Calculated properties

harmonic transition-state theory on r2SCAN+rVV10//rev-vdW-DF2 run on the reaction MoO2I2* + B* → MoO2I* + BI* on Mo(110) (remark: the same calculation in rev-vdW-DF2 missed its lab check on barriers) finished: lg(kf/s⁻¹) at 200 °C, site-normalised, unit coverages = 0.7, lg(kf/s⁻¹) at 300 °C, site-normalised, unit coverages = 2.8, lg(kf/s⁻¹) at 400 °C, site-normalised, unit coverages = 4.3